Calculations on the Ga primary knock-on atom (PKA) in ordered In0.5Ga0.5As (CuAu-ordered zinc blende structure, bonded to 4 As, 144-atom cell at 0 K, kicked about 3° off [001], 55° from pointing at a bonded neighbour, on a line that passes 1.9 Å from the As atom 4.6 Å ahead, one trajectory after a recoil of 14.3 eV) with r2SCAN molecular dynamics yield a distance of the struck atom from its site (at 58.21 fs) of 3.09 Å, a distance of the struck atom from its site (at 88.92 fs) of 4.16 Å, a distance of the struck atom from its site (at 128.84 fs) of 4.35 Å, a distance of the struck atom from its site (at 198.32 fs) of 4.42 Å, a distance of the struck atom from its site (at 295.82 fs) of 5.03 Å and a distance of the struck atom from its site (at 434.85 fs) of 5.64 Å.
With r2SCAN molecular dynamics, we obtain for a recoiling O atom in InGaZnO4 (layered, Ga/Zn-ordered structure, axes b < a < c, bonded to 2 Ga and 2 Zn, 182-atom cell at 0 K, kicked along [-0.03 -1 -0.16], 44° from pointing at a bonded neighbour, on a line that passes 0.7 Å from the Ga atom 3.9 Å ahead, one trajectory after a recoil of 17.2 eV) (remark: may be off, as a trajectory didn't conserve energy well) a distance of the struck atom from its site (at 28.67 fs) of 2.69 Å, a distance of the struck atom from its site (at 43.31 fs) of 3.28 Å, a distance of the struck atom from its site (at 64.56 fs) of 3.76 Å, a distance of the struck atom from its site (at 94.89 fs) of 4.23 Å, a distance of the struck atom from its site (at 138.84 fs) of 4.74 Å and a distance of the struck atom from its site (at 209.36 fs) of 4.83 Å.
Calculations on the Se primary knock-on atom (PKA) in tungsten(IV) selenide (WSe2) (2H polytype, bonded to 3 W, 150-atom cell at 0 K, at r2SCAN+rVV10's lattice, kicked about 3° off [10-10], 65° from pointing at a bonded neighbour, on a line that passes 1.5 Å from the W atom 3.9 Å ahead, one trajectory after a recoil of 51.4 eV) with r2SCAN molecular dynamics yield a distance of the struck atom from its site (at 6.06 fs) of 0.67 Å, a distance of the struck atom from its site (at 8.12 fs) of 0.90 Å, a distance of the struck atom from its site (at 12.34 fs) of 1.35 Å, a distance of the struck atom from its site (at 19.1 fs) of 2.01 Å, a distance of the struck atom from its site (at 27.01 fs) of 2.68 Å and a distance of the struck atom from its site (at 41.42 fs) of 3.63 Å.